Relaxed structures from a DFT study of an O vacancy near the interface of HfO2 on GaAs(110)

They can include metastable forms and reference structures, such as a clean host or a free molecule. Learned potentials proposed many of the starting structures, and made any amorphous part.

A periodic cell (As48Ga48H4Hf39O77), relaxed in HSE06:
216
Lattice="11.3358 0 0 0 12.0234 0 -0.0142 0.5917 27.5038" pbc="T T T"
Ga 8.217 2.272 0.101
As 1.251 0.107 0.297
As 6.904 4.373 0.28
Ga 2.834 2.049 0.434
As 1.325 4.04 0.427
Ga 8.7 10.372 0.47
Ga 8.512 6.162 0.625
As 7.34 8.316 0.649
Ga 2.662 10.155 0.565
As 1.291 8.079 0.711
Ga 2.631 6.027 0.789
Ga 5.851 0.188 2.195
As 9.816 2.179 2.191
Ga 0.021 0.232 2.4
As 4.301 2.119 2.418
Ga 5.663 4.175 2.411
As 4.311 10.245 2.369
Ga 11.314 4.087 2.459
As 4.322 6.21 2.499
Ga 5.702 8.243 2.504
As 9.956 6.14 2.564
As 9.962 10.252 2.551
Ga 11.257 8.202 2.7
As 7.08 0.174 4.349
Ga 8.518 2.161 4.304
As 1.435 0.216 4.428
As 1.47 4.156 4.411
As 7.079 4.151 4.423
Ga 2.874 10.244 4.406
Ga 2.925 2.163 4.453
Ga 2.862 6.189 4.488
Ga 8.475 6.158 4.509
As 7.106 8.201 4.501
Ga 8.501 10.226 4.507
As 1.473 8.212 4.556
As 9.931 2.187 6.339
Ga 5.692 0.179 6.375
Ga 0.032 4.18 6.401
As 4.255 10.214 6.44
Ga 0.025 0.195 6.456
As 4.275 2.173 6.491
Ga 5.688 4.175 6.456
As 4.282 6.189 6.491
As 9.94 6.185 6.472
Ga 0.019 8.198 6.534
Ga 5.677 8.211 6.487
As 9.949 10.206 6.492
Ga 8.523 2.189 8.359
As 1.457 4.197 8.393
As 7.121 12.192 8.364
As 1.407 0.188 8.501
Ga 2.842 2.174 8.495
As 7.099 4.186 8.463
Ga 2.868 6.2 8.505
Ga 8.52 6.196 8.477
As 1.443 8.191 8.523
As 7.102 8.21 8.485
Ga 2.833 10.219 8.46
Ga 8.551 10.196 8.511
As 9.976 2.212 10.344
Ga 5.671 12.199 10.332
Ga 0.065 4.207 10.383
As 4.241 2.161 10.512
Ga 5.633 4.184 10.452
As 4.27 6.215 10.526
As 9.934 6.187 10.481
Ga 5.654 8.245 10.47
As 4.207 10.227 10.48
As 9.988 10.172 10.533
Ga 0.063 8.163 10.558
Ga 0.023 12.215 10.559
As 7.244 12.207 12.2
Ga 8.48 2.284 12.253
As 1.535 4.172 12.345
Ga 8.371 6.226 12.385
As 7.01 4.198 12.465
As 7.012 8.248 12.486
Ga 8.552 10.149 12.523
Ga 2.798 10.242 12.542
Ga 2.913 2.126 12.622
Ga 2.979 6.151 12.649
As 1.499 8.138 12.584
As 1.372 12.232 12.658
Ga 5.771 12.122 14.048
As 10.007 2.333 14.193
Ga 11.322 4.487 14.155
As 9.685 6.246 14.413
Ga 11.213 8.193 14.419
Ga 5.637 8.267 14.549
As 4.194 10.291 14.498
Ga 5.674 4.178 14.564
Ga 11.117 12.231 14.631
As 4.319 2.068 14.663
As 9.826 10.174 14.672
As 4.279 6.201 14.768
H 8.972 2.383 15.298
O 1.142 5.031 15.448
O 6.902 11.757 15.479
H 6.607 8.465 15.763
O 7.016 4.128 15.968
O 0.413 8.015 16.319
O 0.058 0.753 16.507
Hf 8.326 5.62 16.735
Hf 4.221 12.073 16.695
Hf 1.578 6.248 16.821
O 8.657 7.888 17.207
O 9.047 3.811 17.304
Hf 10.228 9.075 17.314
Hf 7.19 11.578 17.342
O 5.812 1.188 17.41
O 6.53 6.296 17.437
O 2.722 10.857 17.524
Hf 10.378 2.333 17.64
Hf 6.929 2.86 17.616
O 3.241 7.498 17.64
O 2.907 4.899 17.692
O 5.332 10.562 17.67
O 8.533 1.316 17.752
O 8.946 10.651 17.805
O 5.106 3.774 17.866
Hf 4.636 5.936 18.013
O 0.26 5.55 18.065
Hf 1.268 12.229 18.071
O 1.148 2.43 18.168
Hf 3.217 2.989 18.366
Hf 3.718 9.324 18.448
O 0.042 10.435 18.648
O 8.726 5.954 18.733
Hf 7.423 7.571 18.919
O 10.633 7.958 19.049
O 10.818 0.972 19.139
O 5.279 7.768 19.218
O 7.232 11.798 19.495
Hf 10.556 5.957 19.639
Hf 9.295 11.738 19.561
O 7.161 3.231 19.651
O 10.44 3.477 19.658
O 2.157 9.118 19.841
O 7.669 9.276 19.87
O 1.941 0.693 19.982
O 4.352 2.145 20.022
O 2.265 3.748 20.032
O 4.921 5.243 19.984
O 4.242 10.356 20.182
Hf 0.734 2.422 20.429
Hf 0.155 9.193 20.351
Hf 6.296 10.489 20.666
O 7.25 6.823 20.817
Hf 8.787 3.408 20.914
O 8.93 1.273 20.968
Hf 5.534 3.464 20.958
O 0.676 6.375 21.044
O 10.104 10.625 21.054
Hf 3.501 0.602 21.235
O 9.41 5.298 21.22
Hf 5.264 6.818 21.249
O 3.291 7.076 21.431
Hf 2.275 5.162 21.55
O 5.42 12.106 21.626
O 10.063 8.061 21.666
Hf 3.122 9.17 21.716
O 5.283 8.834 21.88
O 0.167 1.299 22.076
O 0.913 3.697 22.106
O 7.223 4.335 22.103
O 4.112 4.276 22.238
O 1.143 8.927 22.205
O 7.536 10.86 22.354
O 3.057 11.064 22.539
O 2.901 1.871 22.58
Hf 8.177 6.266 22.572
O 5.933 2.322 22.705
Hf 9.205 9.587 22.726
O 9.323 3 22.841
Hf 9.671 0.907 22.852
Hf 0.206 7.254 23.043
O 5.878 6.514 23.17
O 7.748 8.275 23.319
O 1.79 5.902 23.369
Hf 6.261 12.281 23.412
O 9.991 6.069 23.609
Hf 0.958 2.414 23.738
O 10.041 11.152 23.78
Hf 5.809 8.655 23.906
O 3.529 8.855 23.941
O 7.919 1.148 24.037
Hf 4.23 3.041 23.957
Hf 7.604 3.189 23.998
O 10.261 8.608 24.165
O 5.541 10.607 24.301
O 4.588 0.951 24.479
O 7.816 5.326 24.467
Hf 3.418 11.369 24.539
O 10.723 1.451 24.6
O 1.722 12.433 24.653
O 2.429 3.222 24.828
O 4.012 5.043 24.781
O 0.188 4.237 24.885
O 5.927 3.54 25.004
Hf 5.821 5.684 25.187
O 0.885 7.284 25.153
Hf 2.035 5.256 25.274
O 0.957 9.875 25.328
Hf 9.821 5.098 25.365
Hf 11.307 11.674 25.386
O 5.696 7.623 25.551
Hf 2.547 8.543 25.665
O 8.819 3.386 25.779
Hf 10.734 8.578 26.069
O 3.413 10.32 26.303
O 3.108 6.772 26.412
O 9.74 6.789 26.559
O 10.008 10.433 26.585
H 3.889 2.622 26.79
H 6.425 8.855 26.959
As 7.041 0.705 27.497

A periodic cell (As48Ga48H4Hf39O77, charge -1, net moment 1 μB), relaxed in HSE06:
216
Lattice="11.3358 0 0 0 12.0234 0 -0.0142 0.5917 27.5038" pbc="T T T"
Ga 8.219 2.272 0.09
As 1.247 0.105 0.295
As 6.904 4.369 0.28
Ga 2.829 2.046 0.436
As 1.324 4.037 0.429
Ga 8.701 10.367 0.462
Ga 8.514 6.156 0.621
As 7.339 8.31 0.646
Ga 2.654 10.15 0.558
As 1.282 8.076 0.711
Ga 2.625 6.028 0.784
Ga 5.85 0.187 2.194
As 9.814 2.178 2.189
Ga 0.018 0.231 2.396
As 4.299 2.119 2.419
Ga 5.663 4.175 2.406
As 4.308 10.243 2.363
Ga 11.313 4.085 2.458
As 4.319 6.209 2.494
Ga 5.701 8.242 2.499
As 9.958 10.251 2.548
As 9.954 6.138 2.563
Ga 11.255 8.201 2.699
As 7.077 0.175 4.35
Ga 8.517 2.163 4.301
As 1.433 0.216 4.423
As 1.468 4.157 4.411
As 7.075 4.152 4.422
Ga 2.873 10.245 4.401
Ga 2.923 2.164 4.453
Ga 2.861 6.191 4.484
Ga 8.472 6.158 4.507
As 7.102 8.202 4.497
Ga 8.498 10.227 4.506
As 1.47 8.214 4.555
As 9.929 2.189 6.335
Ga 5.69 0.181 6.379
Ga 0.03 4.183 6.402
As 4.25 10.217 6.435
Ga 0.024 0.198 6.454
As 4.27 2.175 6.493
Ga 5.684 4.177 6.456
As 4.277 6.192 6.488
As 9.937 6.188 6.469
Ga 0.017 8.202 6.534
Ga 5.674 8.214 6.486
As 9.945 10.21 6.491
Ga 8.522 2.192 8.358
As 1.45 4.201 8.395
As 7.117 12.197 8.367
As 1.401 0.193 8.496
Ga 2.838 2.179 8.5
As 7.096 4.189 8.459
Ga 2.861 6.206 8.504
Ga 8.517 6.2 8.476
As 1.435 8.198 8.524
As 7.101 8.216 8.48
Ga 2.829 10.224 8.459
Ga 8.55 10.203 8.516
As 9.967 2.213 10.343
Ga 5.664 12.205 10.339
Ga 0.054 4.211 10.388
As 4.234 2.168 10.515
Ga 5.628 4.189 10.452
As 4.268 6.222 10.515
As 9.925 6.195 10.479
Ga 5.652 8.255 10.468
As 4.202 10.233 10.474
As 9.98 10.186 10.54
Ga 0.053 8.172 10.564
Ga 0.03 12.221 10.568
As 7.211 12.217 12.22
Ga 8.463 2.289 12.252
As 1.53 4.178 12.341
Ga 8.358 6.238 12.385
As 7 4.21 12.464
As 7.002 8.263 12.485
Ga 8.542 10.168 12.54
Ga 2.916 2.137 12.644
Ga 2.974 6.156 12.64
As 1.497 8.143 12.576
Ga 2.808 10.243 12.553
As 1.382 12.238 12.656
Ga 11.309 4.49 14.148
Ga 5.753 12.117 14.096
As 10.006 2.333 14.164
As 9.679 6.256 14.404
Ga 11.218 8.197 14.421
Ga 5.611 8.286 14.548
As 4.155 10.293 14.534
Ga 5.66 4.177 14.572
Ga 11.148 12.246 14.64
As 4.293 2.088 14.7
As 9.848 10.185 14.666
As 4.267 6.211 14.75
H 8.986 2.385 15.281
O 1.118 5.039 15.446
O 6.951 11.741 15.46
H 6.614 8.444 15.741
O 7.012 4.138 15.966
O 0.41 8.018 16.316
O 11.294 0.794 16.509
Hf 8.321 5.628 16.728
Hf 4.141 12.126 16.71
Hf 1.596 6.249 16.816
O 8.652 7.883 17.208
O 9.056 3.826 17.282
Hf 10.217 9.083 17.314
Hf 7.127 11.562 17.341
O 5.852 1.203 17.401
O 6.526 6.3 17.443
Hf 10.381 2.347 17.642
Hf 6.947 2.86 17.621
O 3.256 7.491 17.645
O 2.711 10.842 17.631
O 2.927 4.889 17.66
O 5.343 10.521 17.692
O 8.559 1.327 17.808
O 8.907 10.639 17.781
O 5.13 3.781 17.888
Hf 4.64 5.928 18.032
Hf 1.304 12.279 17.998
O 1.166 2.458 18.143
O 0.293 5.566 18.08
Hf 3.242 2.972 18.354
Hf 3.737 9.335 18.443
O 11.315 10.453 18.65
O 8.734 5.949 18.731
Hf 7.43 7.562 18.928
O 10.636 7.96 19.048
O 10.851 1.004 19.146
O 5.292 7.744 19.245
O 7.252 11.787 19.506
Hf 9.326 11.752 19.498
Hf 10.564 5.956 19.64
O 7.169 3.241 19.661
O 10.456 3.506 19.664
O 2.145 9.113 19.855
O 7.671 9.251 19.902
O 1.96 0.711 19.958
O 4.371 2.137 20.036
O 2.281 3.747 20.029
O 4.9 5.234 20.006
O 4.243 10.354 20.196
Hf 0.147 9.214 20.341
Hf 0.752 2.418 20.41
Hf 6.305 10.492 20.66
O 7.253 6.796 20.821
Hf 8.802 3.405 20.909
O 8.945 1.281 20.953
Hf 5.541 3.459 20.962
O 0.678 6.358 21.057
O 10.088 10.645 21.051
Hf 3.503 0.589 21.22
O 9.415 5.301 21.226
Hf 5.265 6.823 21.247
O 3.291 7.07 21.443
Hf 2.288 5.148 21.546
O 5.423 12.101 21.635
O 10.067 8.062 21.656
Hf 3.113 9.164 21.708
O 5.279 8.829 21.89
O 0.183 1.29 22.067
O 0.931 3.687 22.109
O 7.235 4.323 22.115
O 1.135 8.931 22.213
O 4.116 4.256 22.255
O 7.529 10.85 22.367
O 3.057 11.056 22.54
O 2.912 1.85 22.586
Hf 8.181 6.256 22.573
O 5.944 2.312 22.716
Hf 9.202 9.586 22.708
Hf 9.683 0.897 22.822
O 9.335 2.99 22.84
Hf 0.212 7.249 23.028
O 5.881 6.505 23.174
O 7.749 8.267 23.314
O 1.799 5.9 23.371
Hf 6.27 12.271 23.414
O 9.997 6.068 23.612
Hf 0.972 2.397 23.725
O 10.047 11.145 23.771
Hf 5.816 8.651 23.904
O 7.933 1.136 24.03
Hf 4.237 3.025 23.963
Hf 7.61 3.175 23.987
O 3.53 8.857 23.95
O 10.252 8.604 24.158
O 5.547 10.6 24.315
O 4.596 0.941 24.491
O 7.825 5.314 24.471
Hf 3.426 11.358 24.532
O 10.731 1.443 24.588
O 1.726 12.417 24.658
O 2.433 3.211 24.83
O 4.016 5.03 24.793
O 0.194 4.231 24.887
O 5.938 3.533 25.007
Hf 5.828 5.677 25.174
O 0.88 7.279 25.152
Hf 2.037 5.247 25.265
O 0.95 9.866 25.331
Hf 9.827 5.091 25.361
Hf 11.302 11.669 25.372
O 5.704 7.615 25.551
Hf 2.541 8.538 25.658
O 8.829 3.377 25.785
Hf 10.727 8.572 26.053
O 3.405 10.314 26.305
O 3.103 6.77 26.413
O 9.738 6.781 26.56
O 10.001 10.43 26.58
H 3.889 2.617 26.798
H 6.425 8.842 26.954
As 7.042 0.703 27.499

A periodic cell (As48Ga48H4Hf39O77, charge -1, net moment 1 μB), relaxed in HSE06:
216
Lattice="11.3358 0 0 0 12.0234 0 -0.0142 0.5917 27.5038" pbc="T T T"
Ga 8.219 2.274 0.096
As 1.273 0.111 0.276
As 6.912 4.38 0.273
Ga 2.87 2.046 0.425
As 1.37 4.036 0.44
Ga 8.713 10.373 0.487
Ga 8.532 6.154 0.637
As 7.365 8.308 0.645
Ga 2.676 10.158 0.555
As 1.302 8.083 0.707
Ga 2.654 6.035 0.789
Ga 5.891 0.183 2.204
As 9.845 2.18 2.182
As 4.347 10.24 2.349
Ga 0.057 0.236 2.381
As 4.346 2.116 2.404
Ga 5.701 4.176 2.413
Ga 0.017 4.079 2.461
As 4.356 6.21 2.493
Ga 5.739 8.239 2.505
As 9.996 6.135 2.56
As 9.999 10.254 2.551
Ga 11.29 8.202 2.707
As 7.136 0.169 4.349
Ga 8.572 2.16 4.312
As 1.489 0.214 4.39
Ga 2.979 2.16 4.441
As 1.521 4.151 4.404
As 7.132 4.151 4.417
Ga 2.928 10.24 4.392
Ga 2.912 6.186 4.493
Ga 8.533 6.154 4.516
As 1.525 8.21 4.549
As 7.161 8.196 4.491
Ga 8.556 10.221 4.52
As 9.999 2.183 6.34
Ga 0.095 0.189 6.418
Ga 5.759 0.175 6.382
Ga 0.106 4.173 6.409
As 4.324 10.205 6.415
As 4.342 2.171 6.468
Ga 5.752 4.173 6.455
As 4.342 6.184 6.49
As 10.017 6.18 6.466
Ga 0.097 8.194 6.545
Ga 5.743 8.201 6.485
As 10.019 10.198 6.492
Ga 8.603 2.187 8.38
As 1.536 4.194 8.398
As 7.185 4.186 8.444
Ga 2.922 10.207 8.445
As 1.497 12.201 8.426
As 7.209 12.186 8.356
Ga 2.925 2.17 8.478
Ga 2.963 6.19 8.535
Ga 8.61 6.188 8.479
As 1.526 8.181 8.534
As 7.189 8.195 8.466
Ga 8.63 10.184 8.525
Ga 5.794 12.199 10.347
As 10.058 2.203 10.358
Ga 0.142 4.201 10.394
As 4.344 10.204 10.432
As 4.362 2.165 10.463
Ga 5.769 4.164 10.463
As 10.003 6.179 10.491
Ga 5.78 8.227 10.477
As 10.055 10.171 10.542
Ga 0.105 12.2 10.458
As 4.387 6.198 10.552
Ga 0.129 8.159 10.569
As 7.364 12.226 12.228
As 1.611 4.17 12.342
Ga 8.731 2.246 12.415
Ga 8.442 6.213 12.415
Ga 2.878 10.233 12.43
Ga 2.98 2.103 12.515
As 7.156 4.137 12.48
As 7.138 8.277 12.501
As 1.489 12.209 12.454
As 1.558 8.128 12.589
Ga 8.708 10.194 12.631
Ga 3.032 6.15 12.653
Ga 5.831 12.14 14.034
Ga 0.05 4.399 14.184
As 10.399 2.124 14.284
As 9.745 6.185 14.443
Ga 11.217 8.182 14.422
As 4.243 10.269 14.424
Ga 5.699 4.161 14.497
Ga 5.707 8.257 14.524
As 4.323 2.066 14.6
As 10.139 10.312 14.675
As 4.352 6.194 14.762
Ga 0.742 12.09 14.903
H 9.341 2.264 15.38
O 1.219 5.121 15.409
O 6.952 11.775 15.468
H 6.633 8.491 15.764
O 6.952 4.119 15.961
O 0.374 8.028 16.361
Hf 4.062 12.015 16.539
Hf 8.266 5.603 16.724
O 10.87 0.722 16.834
Hf 1.483 6.3 16.844
O 8.595 7.912 17.197
O 5.668 1.171 17.341
Hf 10.133 9.128 17.253
Hf 7.061 11.589 17.343
O 8.883 3.805 17.36
O 6.482 6.309 17.43
Hf 6.81 2.853 17.605
O 3.183 7.533 17.607
O 5.233 10.54 17.558
O 2.689 10.935 17.644
Hf 10.239 2.346 17.744
O 5.006 3.798 17.841
O 2.817 4.962 17.764
O 8.817 10.648 17.828
O 8.375 1.332 17.914
O 0.138 5.513 18.023
Hf 4.579 5.978 17.979
Hf 1.04 12.189 18.007
O 1.118 2.388 18.12
Hf 3.106 3.08 18.378
Hf 3.666 9.349 18.439
O 11.28 10.466 18.634
O 8.666 5.977 18.729
Hf 7.372 7.58 18.906
O 10.592 7.969 19.035
O 5.215 7.763 19.209
O 10.752 1.011 19.317
O 7.103 11.776 19.517
Hf 9.173 11.782 19.547
Hf 10.492 5.971 19.624
O 7.071 3.257 19.655
O 10.399 3.495 19.711
O 2.081 9.135 19.835
O 1.914 0.696 19.914
O 7.599 9.261 19.911
O 4.281 2.16 19.996
O 2.183 3.761 20.038
O 4.849 5.24 19.971
O 4.202 10.348 20.175
Hf 0.072 9.214 20.336
Hf 0.681 2.382 20.456
Hf 6.236 10.47 20.711
O 7.177 6.819 20.812
Hf 8.711 3.422 20.916
Hf 5.462 3.465 20.945
O 8.793 1.285 21.013
O 0.609 6.367 21.047
O 10.007 10.638 21.038
Hf 3.438 0.596 21.201
O 9.335 5.319 21.209
Hf 5.196 6.806 21.237
O 3.221 7.077 21.424
Hf 2.205 5.165 21.561
O 5.35 12.11 21.641
O 10.003 8.072 21.664
Hf 3.05 9.167 21.695
O 5.212 8.822 21.882
O 0.106 1.286 22.1
O 0.864 3.687 22.13
O 7.159 4.344 22.11
O 4.047 4.284 22.236
O 1.073 8.934 22.194
O 7.475 10.868 22.388
O 2.985 11.062 22.516
O 2.843 1.866 22.552
Hf 8.114 6.278 22.56
O 5.872 2.332 22.708
Hf 9.149 9.6 22.722
O 9.271 3.019 22.845
Hf 9.598 0.919 22.86
Hf 0.15 7.264 23.034
O 5.813 6.521 23.17
O 7.69 8.284 23.312
O 1.728 5.91 23.373
Hf 6.199 12.298 23.416
O 9.936 6.078 23.599
Hf 0.903 2.41 23.75
O 9.992 11.161 23.78
Hf 4.177 3.045 23.95
Hf 5.751 8.66 23.898
O 3.473 8.861 23.929
Hf 7.547 3.203 23.994
O 7.857 1.165 24.051
O 10.207 8.617 24.17
O 5.473 10.615 24.288
O 4.521 0.956 24.479
O 7.757 5.342 24.464
Hf 3.359 11.365 24.512
O 10.663 1.459 24.619
O 1.669 12.445 24.632
O 2.379 3.223 24.828
O 3.959 5.045 24.769
O 0.139 4.251 24.909
O 5.871 3.552 25.005
Hf 5.766 5.697 25.178
O 0.85 7.297 25.152
Hf 1.99 5.261 25.277
O 0.93 9.885 25.315
Hf 9.765 5.11 25.35
Hf 11.265 11.681 25.377
O 5.647 7.637 25.55
Hf 2.518 8.546 25.661
O 8.774 3.394 25.765
Hf 10.714 8.584 26.062
O 3.389 10.325 26.282
O 3.086 6.775 26.398
O 9.733 6.787 26.557
O 10.001 10.442 26.591
H 3.906 2.625 26.764
H 6.457 8.839 26.949
As 7.058 0.701 27.501

A periodic cell (As48Ga48H4Hf39O77, charge -2), relaxed in HSE06:
216
Lattice="11.3358 0 0 0 12.0234 0 -0.0142 0.5917 27.5038" pbc="T T T"
As 7.074 0.11 0
Ga 8.217 2.279 0.086
As 1.271 0.11 0.276
As 6.909 4.382 0.271
Ga 2.868 2.043 0.425
As 1.373 4.035 0.44
Ga 8.713 10.37 0.48
Ga 8.533 6.152 0.633
As 7.364 8.306 0.642
Ga 2.67 10.153 0.553
As 1.295 8.081 0.708
Ga 2.651 6.038 0.784
Ga 5.891 0.182 2.204
As 9.844 2.18 2.178
As 4.346 10.238 2.344
Ga 0.055 0.235 2.377
As 4.346 2.115 2.404
Ga 5.702 4.177 2.409
Ga 0.019 4.077 2.457
As 4.355 6.21 2.489
Ga 5.739 8.238 2.501
As 9.996 10.253 2.549
As 9.996 6.133 2.559
Ga 11.29 8.201 2.705
As 7.134 0.169 4.349
Ga 8.573 2.16 4.307
As 1.488 0.212 4.383
Ga 2.979 2.159 4.439
As 1.521 4.149 4.403
As 7.13 4.15 4.414
Ga 2.929 10.238 4.388
Ga 2.911 6.186 4.488
Ga 8.532 6.152 4.513
As 1.523 8.21 4.548
As 7.159 8.194 4.488
Ga 8.556 10.22 4.518
As 9.997 2.181 6.333
Ga 0.094 0.187 6.411
Ga 5.758 0.172 6.384
Ga 0.106 4.171 6.408
As 4.323 10.203 6.411
As 4.34 2.169 6.465
Ga 5.751 4.172 6.454
As 4.339 6.183 6.486
As 10.016 6.178 6.463
Ga 0.097 8.193 6.545
Ga 5.743 8.199 6.485
As 10.017 10.197 6.49
Ga 8.602 2.185 8.376
As 1.532 4.192 8.396
As 7.183 4.184 8.439
Ga 2.92 10.206 8.444
As 1.494 12.2 8.415
As 7.207 12.183 8.356
Ga 2.923 2.167 8.476
Ga 2.959 6.189 8.533
Ga 8.61 6.185 8.479
As 1.521 8.18 8.533
As 7.188 8.191 8.464
Ga 8.63 10.181 8.528
As 10.052 2.198 10.35
Ga 0.136 4.196 10.397
As 4.341 10.201 10.426
Ga 0.104 12.196 10.449
Ga 5.794 12.193 10.354
As 4.362 2.161 10.455
Ga 5.764 4.163 10.462
As 4.382 6.196 10.544
As 9.997 6.177 10.491
Ga 5.777 8.227 10.478
As 10.049 10.169 10.544
Ga 0.125 8.158 10.574
As 7.351 12.22 12.238
As 1.607 4.159 12.34
Ga 8.719 2.241 12.41
Ga 8.427 6.218 12.417
Ga 2.89 10.229 12.438
As 1.489 12.2 12.432
Ga 2.983 2.091 12.511
As 7.148 4.139 12.475
As 7.123 8.283 12.507
Ga 3.022 6.145 12.647
As 1.556 8.126 12.586
Ga 8.705 10.195 12.646
Ga 5.839 12.119 14.074
Ga 0.027 4.377 14.176
As 10.385 2.102 14.258
As 9.739 6.181 14.435
Ga 11.219 8.173 14.432
As 4.214 10.296 14.449
Ga 5.686 4.162 14.497
Ga 5.669 8.281 14.528
As 4.337 2.06 14.583
As 4.337 6.199 14.75
As 10.157 10.31 14.668
Ga 0.795 12.069 14.906
H 9.323 2.249 15.348
O 1.185 5.104 15.404
O 7.033 11.766 15.45
H 6.614 8.484 15.761
O 6.947 4.125 15.956
O 0.377 8.012 16.361
Hf 3.994 12.114 16.612
Hf 8.259 5.613 16.72
O 10.936 0.788 16.815
Hf 1.497 6.269 16.843
O 8.599 7.913 17.196
O 5.684 1.183 17.32
O 8.885 3.817 17.35
Hf 10.147 9.135 17.261
Hf 7.04 11.58 17.328
O 6.473 6.306 17.432
Hf 6.837 2.855 17.605
O 3.186 7.509 17.624
O 5.22 10.561 17.59
O 2.639 10.873 17.619
O 2.835 4.916 17.716
Hf 10.255 2.367 17.753
O 8.802 10.641 17.803
O 8.39 1.336 17.911
O 5.031 3.785 17.871
O 0.152 5.515 18.04
Hf 4.57 5.949 17.992
Hf 1.131 12.294 17.995
O 1.069 2.463 18.192
Hf 3.14 3 18.364
Hf 3.653 9.361 18.42
O 8.667 5.979 18.728
O 11.236 10.489 18.652
Hf 7.373 7.582 18.902
O 10.597 7.972 19.037
O 5.224 7.755 19.221
O 10.751 1.038 19.317
O 7.127 11.778 19.513
Hf 9.209 11.778 19.503
Hf 10.491 5.971 19.632
O 7.077 3.262 19.661
O 10.387 3.533 19.728
O 2.072 9.136 19.838
O 7.596 9.255 19.916
O 1.896 0.712 19.958
O 4.299 2.143 20.021
O 2.212 3.753 20.05
O 4.835 5.241 19.992
O 4.187 10.357 20.174
Hf 0.066 9.239 20.321
Hf 0.683 2.413 20.448
Hf 6.234 10.485 20.688
O 7.182 6.814 20.811
Hf 8.711 3.42 20.92
Hf 5.463 3.47 20.95
O 8.8 1.291 21.009
O 9.994 10.656 21.049
O 0.609 6.354 21.057
Hf 3.434 0.597 21.211
O 9.329 5.325 21.22
Hf 5.2 6.83 21.221
O 3.222 7.081 21.428
Hf 2.222 5.157 21.551
O 5.349 12.105 21.647
O 10.001 8.075 21.659
Hf 3.044 9.171 21.685
O 5.209 8.835 21.883
O 0.112 1.297 22.106
O 0.876 3.695 22.143
O 7.157 4.341 22.12
O 1.069 8.942 22.197
O 4.049 4.268 22.255
O 7.464 10.859 22.39
O 2.989 11.058 22.528
O 2.852 1.857 22.584
Hf 8.112 6.278 22.559
O 5.88 2.326 22.718
Hf 9.146 9.604 22.712
Hf 9.607 0.918 22.842
O 9.275 3.019 22.853
Hf 0.155 7.264 23.017
O 5.812 6.524 23.165
O 7.691 8.282 23.313
O 1.739 5.918 23.372
Hf 6.208 12.289 23.415
O 9.938 6.085 23.601
Hf 0.91 2.406 23.749
O 9.992 11.161 23.779
Hf 5.754 8.664 23.892
O 3.477 8.86 23.934
Hf 4.179 3.037 23.96
Hf 7.544 3.194 23.988
O 7.865 1.158 24.051
O 10.203 8.618 24.165
O 5.478 10.613 24.304
O 4.534 0.952 24.494
O 7.761 5.337 24.464
Hf 3.368 11.365 24.516
O 10.668 1.458 24.621
O 1.672 12.437 24.644
O 2.38 3.223 24.841
O 3.962 5.044 24.777
O 0.142 4.253 24.911
O 5.876 3.553 25.012
Hf 5.77 5.7 25.162
O 0.846 7.297 25.152
Hf 9.765 5.11 25.343
Hf 1.99 5.263 25.267
O 0.925 9.881 25.319
Hf 11.26 11.681 25.369
O 5.656 7.637 25.548
Hf 2.513 8.546 25.652
O 8.777 3.393 25.771
Hf 10.71 8.581 26.049
O 3.384 10.32 26.288
O 3.083 6.778 26.4
O 9.731 6.782 26.557
O 9.995 10.441 26.59
H 3.91 2.616 26.772
H 6.456 8.827 26.945
